With PBEsol, we obtain for Ag4PbGeSe2Te4 in Cm a computed VBM–CBM gap of 0.00 eV.

Calculations on Co2Pt5Zr in No. 139 (spins alternating (110) planes) with HSE12s yield a computed VBM–CBM gap of 0.00 eV.

Calculations on Ag2Te3 in No. 166 with LDA+SOC yield a computed VBM–CBM gap of 0.00 eV.

With optB88-vdW, we obtain for Co3CrS4 in No. 215 a computed VBM–CBM gap of 0.00 eV.